DFT results

Calculations on O on C's site next to a vacancy of C in 4H-SiC [P63mc] (4H polytype, charge -1, spin 1/2, on the hexagonal site of C and the quasi-cubic site of C, about Cs symmetry, nucleus: Si with 3 C at 1.89 to 1.94 Å and 1 Si at 2.30 Å, 2.3 Å from the atom with the most spin) with PBEsol on HSE06 geometries yield a spin density integrated over the atom's Voronoi cell of 0.018 electrons.

With binary-encounter-Bethe (BEB) theory on Hartree-Fock orbitals with an ωB97M-V threshold, we obtain for gaseous ZrF4(NMe3) (name: tetrafluoro(trimethylamine)zirconium) (remark: not checked against measurements; Hartree-Fock's electronic state may differ from DFT's) a peak total electron-impact ionisation cross-section of 16.2 Å² and a position of the maximum in the electron ionisation cross-section of 100 eV.

Calculations on the reaction O-HfCl3* + H2O → O-HfCl2(OH)* + HCl (co-reactant's ligand exchange; following O-H* + HfCl4 → O-HfCl3* + HCl; the grafted Hf is bonded to two O and one OH of the surface) on amorphous Ta2O5 with 4.7 OH per nm² (1.27 nm² cell) with HSE06-D3(BJ)//r2SCAN+rVV10 (remark: not checked against measurements; one patch of a glass that a learned potential made; other bonds change too) yield an E_rxn (separated products vs. separated reactants) of 0.43 eV, a reaction energy to the adsorbed product state, referenced to the separated reactants, before desorption of -0.08 eV and an energy required to desorb the gaseous product of 0.51 eV.

Calculations on TiBr2 adsorbate on Al3Ti(110), Al-terminated with rev-vdW-DF2 (remark: this method missed its lab check) yield a formation energy w.r.t. Ti(s) + HBr(g) + H2(g) of -3.73 eV.

With r2SCAN+rVV10, we obtain for an isolated Ir adatom at the B-type step (triangular microfacet) on Cu(111) (remark: the adatom is metastable, as it's lower once it enters or rearranges the surface) a nearest-neighbour distance to Cu at the foot of the step of 2.42 Å, a net Bader charge at the bottom of the step of -0.53 e and a magnitude of the Hirshfeld spin moment at the step's foot of 0.00 μB.

Calculations on gaseous Pt(CO)2(OH2) (name: aquadicarbonylplatinum) with ωB97X-D3(BJ) yield a ZPVE of 1.073 eV, a smallest harmonic wavenumber of 34 cm-1 and a highest harmonic vibrational frequency of 3941 cm-1.

Calculations on monolayer WSe2 on a polar monolayer of α-In2Se3-type In2S3 (2×2 on √3×√3 cells, rotated by 30°, the polar layer strained to fit, the polar layer's dipole towards WSe2, which lies on its fourfold side) with rev-vdW-DF2 with spin-orbit coupling (remark: not checked against measurements) yield a valence band maximum relative to the vacuum above (at K in the supercell's folded zone) of -5.089 eV, a fraction of the VBM probability density in layer 1 from the bottom of 0.00 %, a fraction of the VBM probability density in layer 2 from the bottom of 100 %, a CBM at Γ of the folded supercell Brillouin zone, referenced to the top vacuum level of -4.299 eV, a layer-projected weight of the conduction band minimum (CBM) on layer 1 from the bottom of 90 % and a layer-projected weight of the conduction band minimum (CBM) on layer 2 from the bottom of 10 %.

Calculations on AlMe3 adsorbed on hydroxylated α-Al2O3(0001), with 15.3 bridging OH per nm² (associative (non-dissociative) adsorption at 0.73 nm⁻²) with HSE06-D3//r2SCAN+rVV10 (remark: not checked against measurements; counts from the monomer, though the vapour can be largely dimers) yield an adsorption energy (negative if bound) of -1.78 eV.

With PBEsol on r2SCAN geometries, we obtain for Co migration by the vacancy mechanism in RuAl [Pm-3m] (on Al's site, paired with a vacancy of Al, rich limits set by the pure elements or spontaneous vacancies, ignoring other compounds) (remark: the same calculation in r2SCAN missed its lab check; an upper bound; the vacancy wasn't relaxed in its final electronic state; diffusion in real samples may be far faster) an activation energy of diffusion with equilibrium vacancies, Ru-rich of 5.70 eV and an activation energy of diffusion with equilibrium vacancies, Al-rich of 6.95 eV.

With B3LYP-D4/C-PCM, we obtain for the second transition state in the aqueous cleavage of the Si-Si bond of Si(OH)2F-SiH3 (a cluster model of silicon) by OH⁻ (3 further explicit waters, etchant at 1 mol/L, associative path; at this point: Si-Si breaks) an interatomic distance r(Si-Si) for the bond to the departing group of 3.093 Å and an absolute value of the imaginary frequency of 129 cm-1.

Calculations on formation of the PH3⁺ fragment ion via e⁻ + Ni(PH3) → Ni + PH3⁺ + 2e⁻ in the gas phase with r2SCAN-D4//ωB97X-D3(BJ) (remark: not checked against measurements; the double hybrid and the other functionals disagree; an electronic state is unsure) yield a thermochemical threshold at 0 K of 10.87 eV.

With LAK + Boltzmann transport, we obtain for fcc Rh(111) with one surface Rh vacancy per cell (100 Å² surface cell) (remark: the same calculation in r2SCAN missed its lab check) a surface diffuseness 1 − p (0 = fully specular) of 0.811, an excess resistivity × film thickness per surface, thick-film limit of 4.20 μΩ cm nm, a defect cross-section for diffuse scattering of 15.7 Å² and a Δ(ρt) relative to the clean surface, per defect per nm² of 0.81 μΩ cm nm.

Calculations on BMe3 adsorbed on Ru(0001), with a full layer of H in fcc hollows (associative (non-dissociative) adsorption at 0.99 nm⁻²) with rev-vdW-DF2 (remark: not checked against measurements) yield an adsorption energy (negative if bound) of -0.36 eV.

Calculations on gaseous CoBr3⁺ (quartet, rearranged, cation of: cobalt tribromide) with ωB97X-D3(BJ) yield a Hirshfeld charge of the cobalt atom of 0.41 e, a Hirshfeld q_min(Br) of -0.01 e, a maximum Hirshfeld partial charge among the Br atoms of 0.30 e, a Hirshfeld atomic spin population of cobalt of 2.59, a lowest Hirshfeld atomic spin density among the Br atoms of 0.05 and a max. Hirshfeld spin on any one Br atom of 0.31.

With r2SCAN+rVV10, we obtain for a full inhibitor layer of aniline (bound by aniline + OH* → C6H6N* + H2O) on amorphous SiO2 with 4.1×10¹⁴ OH/cm² (1.45 nm² surface unit cell, packing density 3.4 molecules/nm²) (remark: one patch of a glass that a learned potential made; the full layer is unfavourable at 200 °C and 100 Pa; the slab has a lower form; this layer may not form) a maximum gap diameter in the layer after loss of its most weakly bound molecule of 4.3 Å, a surface coverage θ from the molecules' van der Waals radii of 0.81, a maximum opening diameter of 3.2 Å and a ⟨z_top⟩ of the adsorbed molecules relative to the surface of 3.9 Å.

Calculations on the gas-phase reaction Al(dmap)I2 → Al(CH3N(CH2)CH3)I2 + CH3CHO (dmap: 1-dimethylamino-2-propoxide) with CCSD(T)//PBE0-D3(BJ) (remark: the same calculation in ωB97M-V missed its lab check on main-group barriers; the saddle lies below the separated products) yield a ΔH‡ at 298 K for one step of 270.0 kJ/mol.

Calculations on Va_{Zn} in zinc oxide (spin state with total moment 2 μB for defect charge 0 and 1 μB for defect charge -1) with HISS (remark: such barriers missed their lab check, and real ones can be far lower) yield a Marcus activation energy for electron capture by the defect in charge state 0 of 0.36 eV and a Marcus hole-capture barrier, q = -1 of 0.02 eV.

Calculations on an N atom (in N2; bonded to N, and to 3 W of the surface; one of 2 alike) of reacted N2O (split into N2 (on W) and O (on W)) on clean W(110) (areal coverage of 0.88 per square nanometer) with RPBE ΔSCF on r2SCAN+rVV10 geometries (remark: its lab check passed, but had no case like this; other products may be lower) yield a BE(N 1s) relative to the Fermi edge with single-line experimental calibration of 398.48 eV.

Calculations on gaseous Y(OH)3 (name: trihydroxoyttrium) with r2SCAN-D4//ωB97X-D3(BJ) (remark: not checked against measurements; a structure keeps a stray imaginary mode) yield an EA (adiabatic) of 0.41 eV and an anion vertical detachment energy of 0.54 eV.

With CCSD(T)//ωB97X-D3(BJ), we obtain for the gas-phase ion-pair formation e⁻ + Al(OEt)2 → Al(OEt)⁺ + OEt⁻ + e⁻ (remark: not checked against measurements) a thermochemical threshold at 0 K of 9.73 eV.

Calculations on one Zn atom on free-standing monolayer 1H-MoSe2 with a vacancy of one Mo and three of its Se neighbours (cut from the upper face) (at the transition state for passing through) with r2SCAN+rVV10 yield a height above the mid-plane of the sheet of -0.40 Å, a Bader charge of Zn of 0.56 e, a Hirshfeld magnetic moment of Zn of 0.00 μB, a net spin magnetization of 0 μB, a shortest Zn-Se distance of 2.32 Å and a distortion energy of the sheet of 1.01 eV.

Calculations on gaseous Mo(PMe3)2⁺ (sextet, cation of: bis(trimethylphosphine)molybdenum) with ωB97X-D3(BJ) yield a Hirshfeld charge of the molybdenum atom of 0.26 e, a Hirshfeld charge on each trimethylphosphine ligand of 0.37 e, a Hirshfeld atomic spin population of molybdenum of 4.64 and a Hirshfeld spin population on each trimethylphosphine ligand of 0.18.

With ωB97M-V//ωB97X-D3(BJ), we obtain for the gas-phase abstraction Ru(C6H6)(chd) + NH2 → Ru(cyclo[CH2CHCHCHCHCH])(C6H6) + NH3 (chd: 1,3-cyclohexadiene) an Eckart tunneling correction factor for the highest transition state at 100 °C of 2.7, an Eckart tunneling correction factor for the highest transition state at 200 °C of 1.9, an Eckart tunneling correction factor for the highest transition state at 300 °C of 1.6 and an Eckart tunneling correction factor for the highest transition state at 400 °C of 1.4.

Calculations on pseudomorphic Pb on Nb(100) (2 monolayers) with r2SCAN+rVV10 yield a work function (WF) of 4.05 eV, a shortest interfacial bond length to substrate Nb of 3.08 Å, a net Bader charge per atom of the first layer of -0.37 e and an absolute Hirshfeld spin moment per atom of the top layer of 0.00 μB.